{"compound": "Ni3GaSi2", "space_group": "P6/mmm, #191", "method": "MGGAC", "DOS near EF (about ±0.2 eV) [states/eV per atom]": 0.327}
{"compound": "SrCu4P2", "space_group": "R-3m, #166", "method": "PET-MAD-S 1.6 (machine-learned potential)", "remark": "without LO-TO splitting", "highest phonon wavenumber at q = 0 (without LO–TO splitting) [cm⁻¹]": 271}